Q: What does RPA@r2SCAN give for MgScInSiO₆ in R3?
A: The formation enthalpy is -2.89 eV per atom.

Task: estimate the HSE result for MnFeCo₂₀Pt₂ in Amm2 (remark: doubtful: it includes the strain energy of another functional's geometry).
Answer: formation enthalpy -0.02 eV per atom

Task: estimate the HSE result for Ca₂AuZn₂ in Immm (remark: doubtful: it includes the strain energy of another functional's geometry).
Answer: formation enthalpy -0.41 eV per atom

Q: What does RPA@r2SCAN give for HfZrAg in P4/nmm?
A: The formation enthalpy is -0.09 eV per atom.

Q: What does PET-OMat-S (machine-learned potential) give for ordered Mg₀.₂Hg₀.₈S₀.₄Se₀.₆ in R3m?
A: The formation enthalpy is -0.39 eV per atom.

Q: What does r²SCAN give for Co₄Ga in I4/m (FM state) (remark: doubtful)?
A: The formation enthalpy is -0.07 eV per atom.

When HgO (Pnma) is measured, the formation enthalpy is -90.8 kJ/mol (298 K).
Task: estimate the r²SCAN result for HgO in P6₃mc.
Answer: formation enthalpy -0.23 eV per atom

Task: estimate the MS-PBEl result for LuNi₄Ga₂Al in R3̄m (remark: doubtful: it includes the strain energy of another functional's geometry).
Answer: formation enthalpy -0.52 eV per atom